DFT results

Zr3TiV2C6 (P3m1) | PET-OMAD-S (machine-learned potential) | volume: 10.8 Å³ per atom